* ordered Hf$_{0.5}$Zr$_{0.5}$O$_{2}$ (space group #7), tungsten–oxygen defect pair ($\mathrm{W_{Hf}}$–$\mathrm{O_{i}}$), polar orthorhombic phase, Hf and Zr in alternate (001) planes, charge -2, spin 1, about C1 symmetry, nucleus: W with 7 O at 1.98 to 2.28 Å, part of the defect and with the most spin: PBEsol on HSE06 geometries (remark: transition-metal guests' couplings missed their lab check; much of the isotropic part may be the PAW potential's error; the PAW potential made test molecules' isotropic parts too large; the orbital term is left out, and may be large; the isotropic part lacks core polarization) ¹⁸³W isotropic hyperfine coupling constant -82.8 MHz